Relaxed structures from a DFT study of an O vacancy in amorphous In-Zn oxide (In:Zn = 1:2)

They can include metastable forms and reference structures, such as a clean host or a free molecule. Learned potentials proposed many of the starting structures, and made any amorphous part.

A periodic cell (In24O83Zn48, charge +2), relaxed in r2SCAN:
155
Lattice="12.5277 0 0 0 12.5277 0 0 0 12.5277" pbc="T T T"
O 10.889 11.961 0.063
O 5.593 6.067 0.2
In 5.361 0.988 0.259
O 2.398 6.727 0.26
O 5.717 3.144 0.534
O 9.083 6.504 0.512
Zn 4.429 7.587 0.487
O 7.485 0.907 0.645
O 9.368 3.816 0.712
O 6.662 8.545 0.709
O 1.485 0.567 0.834
O 11.334 9.143 0.846
In 2.812 2.627 1.109
O 8.283 10.846 1.143
Zn 12.181 0.25 1.31
In 7.646 2.912 1.309
In 0.814 9.567 1.618
O 2.882 10.496 1.651
O 11.205 1.874 1.77
Zn 5.412 4.924 1.796
Zn 10.28 10.58 1.804
O 0.136 5.237 1.921
O 4.128 1.206 2.117
O 3.571 4.479 2.135
Zn 8.928 5.462 2.131
Zn 12.405 3.315 2.179
Zn 7.714 9.092 2.24
In 2.187 6.259 2.285
Zn 2.634 12.34 2.277
O 4.124 7.401 2.413
O 12.209 11.116 2.479
In 7.857 12.474 2.507
O 7.168 4.561 2.615
O 1.572 2.612 2.797
O 1.592 8.24 2.992
Zn 3.413 9.189 2.975
O 8.321 2.027 3.12
O 9.419 9.372 3.151
O 6.044 12.186 3.307
O 9.723 12.184 3.366
O 9.91 5.838 3.693
Zn 2.824 3.852 3.816
O 6.628 8.823 3.803
In 10.327 1.668 3.904
Zn 5.24 7.555 3.945
Zn 10.267 7.869 3.89
In 12.019 5.41 4.063
O 1.87 12.337 4.113
In 4.917 1.215 4.219
O 11.887 3.211 4.227
O 1.784 5.436 4.269
In 7.667 3.462 4.524
In 12.339 11.246 4.525
In 1.066 1.69 4.631
Zn 5.812 10.745 4.584
Zn 9.216 10.767 4.613
O 11.933 7.401 4.662
O 4.142 9.616 4.718
Zn 1.055 8.267 4.948
O 3.269 2.409 4.984
O 11.748 0.61 5.218
O 7.469 5.293 5.398
O 6.15 2.433 5.453
Zn 7.564 8.777 5.486
O 1.09 10.058 5.544
O 9.46 2.769 5.623
O 4.586 6.761 5.551
O 9.259 7.937 5.636
O 7.555 10.802 5.633
In 2.852 11.114 5.65
O 4.649 12.206 5.624
O 10.73 10.53 5.799
Zn 2.823 5.981 5.864
In 9.336 5.896 5.98
O 11.267 5.199 6.174
Zn 11.531 3.279 6.339
O 0.924 2.491 6.574
O 1.56 7.265 6.608
Zn 4.566 8.675 6.618
In 6.244 6.23 6.778
Zn 10.188 9.017 6.918
In 2.959 2.757 7.036
O 6.448 8.343 6.993
Zn 10.948 12.093 6.971
Zn 12.345 6.571 7.068
Zn 9.291 2.011 7.438
Zn 6.256 2.947 7.354
O 2.943 4.793 7.422
O 3.308 9.916 7.419
Zn 4.615 0.143 7.48
O 2.551 0.243 7.546
O 9.278 0.111 7.708
In 7.712 11.303 7.68
O 8.266 6.356 7.87
O 4.64 2.043 8.047
O 0.064 11.677 8.022
O 11.225 2.351 8.13
O 5.907 4.733 8.125
O 11.418 8.081 8.094
Zn 2.397 8.03 8.152
O 8.815 9.624 8.236
In 0.609 1.231 8.293
O 4.285 7.424 8.388
O 7.874 2.782 8.532
O 5.861 11.638 8.491
Zn 7.665 8.082 8.625
O 12.262 5.362 8.733
Zn 12.097 9.823 8.744
In 2.155 11.036 8.743
Zn 4.212 5.508 8.84
Zn 1.549 4.872 8.864
Zn 7.904 4.789 9.028
O 1.984 2.84 9.253
Zn 11.195 3.768 9.436
O 1.335 9.15 9.356
In 10.93 6.776 9.712
O 9.802 5.011 9.867
In 4.091 2.391 10.036
O 2.297 6.321 9.961
Zn 4.837 8.281 9.961
Zn 7.814 1.639 10.12
Zn 9.324 9.847 10.136
O 11.077 10.715 10.133
Zn 5.228 11.987 10.236
O 6.71 8.432 10.35
O 0.394 0.862 10.439
O 4.259 4.403 10.494
O 3.151 11.652 10.458
Zn 11.08 0.14 10.572
O 5.948 1.336 10.626
O 9.53 8.011 10.783
O 8.088 11.223 10.758
O 7.431 5.149 10.915
O 9.543 1.363 11.027
Zn 0.874 2.718 10.976
In 1.595 7.937 11.177
O 11.696 3.59 11.409
Zn 1.972 0.229 11.548
O 12.152 6.843 11.521
O 3.814 8.693 11.502
Zn 5.818 4.443 11.604
Zn 2.874 5.27 11.568
Zn 9.273 4.894 11.684
Zn 11.81 10.309 11.842
O 3.47 1.61 11.852
In 7.374 7.065 11.878
O 1.184 9.827 12.095
In 6.882 10.193 12.058
Zn 3.355 10.461 12.212
O 5.212 11.443 12.152
Zn 8.921 12.314 12.188
O 1.705 3.868 12.301
Zn 0.054 5.139 12.441
Zn 10.519 2.401 12.474
Zn 10.547 7.662 12.519

A periodic cell (In24O83Zn48, charge +2), relaxed in HSE06:
155
Lattice="12.5277 0 0 0 12.5277 0 0 0 12.5277" pbc="T T T"
O 10.879 11.97 0.065
In 5.358 1.01 0.25
O 5.592 6.071 0.204
O 2.385 6.701 0.255
O 5.734 3.155 0.517
O 9.059 6.513 0.502
Zn 4.402 7.558 0.505
O 7.468 0.913 0.662
O 9.343 3.822 0.686
O 6.691 8.552 0.718
O 1.479 0.59 0.808
O 11.302 9.149 0.858
In 2.808 2.628 1.103
O 8.271 10.865 1.193
Zn 12.18 0.257 1.302
In 7.647 2.912 1.306
In 0.772 9.579 1.612
O 2.836 10.52 1.608
O 11.205 1.882 1.766
Zn 5.417 4.908 1.792
Zn 10.268 10.592 1.828
O 0.146 5.229 1.937
O 4.134 1.219 2.101
O 3.568 4.474 2.127
Zn 8.923 5.46 2.124
Zn 12.422 3.303 2.196
In 2.183 6.253 2.284
Zn 7.725 9.088 2.273
Zn 2.621 12.363 2.253
O 4.093 7.403 2.428
O 12.205 11.126 2.49
In 7.858 12.502 2.522
O 7.174 4.542 2.612
O 1.586 2.592 2.801
Zn 3.359 9.201 2.902
O 1.544 8.234 2.958
O 8.352 2.041 3.102
O 9.438 9.368 3.172
O 6.059 12.225 3.323
O 9.71 12.198 3.382
O 9.939 5.857 3.665
Zn 2.821 3.85 3.805
O 6.634 8.835 3.825
In 10.344 1.662 3.898
Zn 10.289 7.868 3.916
Zn 5.154 7.673 4.002
In 12.021 5.401 4.063
O 1.884 12.342 4.106
In 4.91 1.226 4.218
O 11.901 3.208 4.223
O 1.792 5.443 4.264
In 7.686 3.436 4.516
In 12.361 11.251 4.529
In 1.083 1.683 4.636
O 4.149 9.611 4.617
Zn 5.825 10.75 4.561
Zn 9.237 10.768 4.624
O 11.942 7.37 4.733
O 3.274 2.418 4.989
Zn 1.067 8.251 4.955
O 11.772 0.607 5.195
O 6.157 2.438 5.427
O 7.514 5.272 5.359
Zn 7.555 8.784 5.513
O 1.125 10.054 5.496
O 9.469 2.734 5.606
O 4.575 6.781 5.597
O 9.255 7.935 5.645
O 7.564 10.8 5.637
In 2.899 11.067 5.562
O 4.632 12.225 5.605
O 10.761 10.522 5.799
Zn 2.817 5.97 5.877
In 9.352 5.9 5.962
O 11.253 5.172 6.159
Zn 11.541 3.258 6.334
O 0.932 2.467 6.575
O 1.569 7.255 6.64
In 6.289 6.21 6.708
Zn 4.523 8.618 6.774
Zn 10.182 9.017 6.929
In 2.959 2.714 7.042
Zn 12.309 6.591 7.023
O 6.435 8.301 7.006
Zn 10.977 12.077 6.975
Zn 6.261 2.921 7.343
Zn 9.307 1.997 7.435
O 2.943 4.757 7.422
O 3.442 10.08 7.368
Zn 4.591 0.105 7.477
O 2.552 0.317 7.646
O 9.295 0.096 7.686
In 7.724 11.312 7.662
O 8.278 6.342 7.833
O 0.096 11.668 8.02
O 4.644 2.047 8.052
O 11.241 2.345 8.134
O 5.939 4.735 8.06
O 11.422 8.092 8.105
O 8.789 9.624 8.229
In 0.624 1.222 8.311
Zn 2.292 7.757 8.343
O 7.885 2.779 8.519
O 4.243 7.416 8.459
O 5.916 11.709 8.499
Zn 7.664 8.058 8.622
O 12.255 5.372 8.707
In 2.196 11.011 8.706
Zn 1.53 4.829 8.845
Zn 4.265 5.462 8.773
Zn 12.132 9.823 8.773
Zn 7.917 4.794 9.01
O 1.975 2.854 9.274
Zn 11.192 3.781 9.428
O 1.376 9.152 9.36
In 10.951 6.773 9.71
O 9.805 5.026 9.862
O 2.199 6.351 9.947
In 4.082 2.401 10.027
Zn 4.848 8.271 10.017
Zn 7.805 1.657 10.116
Zn 9.314 9.847 10.123
O 11.069 10.72 10.126
Zn 5.248 12.004 10.241
O 0.382 0.872 10.439
O 6.718 8.402 10.353
O 4.252 4.42 10.462
O 3.15 11.628 10.456
Zn 11.071 0.143 10.575
O 5.938 1.363 10.634
O 9.564 8.012 10.758
O 8.088 11.198 10.808
O 7.412 5.174 10.89
O 9.529 1.365 11.033
Zn 0.863 2.719 10.99
In 1.568 7.948 11.23
O 11.697 3.602 11.408
Zn 1.974 0.239 11.519
Zn 2.853 5.271 11.529
O 12.143 6.844 11.532
O 3.791 8.678 11.534
Zn 5.807 4.46 11.592
Zn 9.244 4.919 11.67
O 3.471 1.626 11.84
Zn 11.765 10.31 11.849
In 7.353 7.07 11.888
O 1.133 9.813 12.101
In 6.891 10.221 12.127
Zn 3.361 10.467 12.192
O 5.225 11.459 12.155
Zn 8.915 12.328 12.2
O 1.712 3.871 12.303
Zn 10.512 2.422 12.471
Zn 0.056 5.141 12.452
Zn 10.53 7.669 12.504
